{"formula": "PtSnVSe₆", "sg": "P3m1", "xc": "LDA", "density of electronic states g(E) within roughly 0.2 eV on either side of the Fermi level [states/eV per atom]": 0.374, "spin polarization ratio near the Fermi energy [%]": 68.77, "maximum atom-resolved spin moment [μB]": 1.312}